First-principles data

Y₀.₈₇₅Sc₀.₁₂₅AlO₃ (Pnma), disordered solid solution by DFT-HSE06 => theoretical band gap with SOC 6.64 eV
kesterite Ag2ZnGeS4 (I-4), S vacancy by r2SCAN with HSE06 band edges => photoluminescence linewidth at 300 K for recombination of a conduction-band electron with the defect in charge state +1 0.41 eV